First-principles data

TM gives AlIr4Ta3 [P4/mmm, no. 123] a density of electronic states g(E) within roughly 0.4 eV on either side of the Fermi level of 0.606 states/eV per atom.